Simulation summary

With B2GP-PLYP-D3(BJ)//ωB97X-D3(BJ), we obtain for the Rh(CO)2 + SiH3 dissociation channel of the isolated Rh(SiH3)(CO)2 molecule (remark: not checked against measurements) a BDE(0 K) of 3.04 eV.
Calculations on the ligand transfer O* + TiF4 → O-TiF3* + F*, which hands F to a top Hf atom (originally bonded to 5 O) on clean amorphous HfO2 surface (A = 1.19 nm² per surface cell) with r²SCAN+rVV10 (remark: one patch of a glass that a learned potential made) yield a new fluorine–hafnium bond length in the product of 1.90 Å and a new titanium–oxygen bond length in the product of 1.79 Å.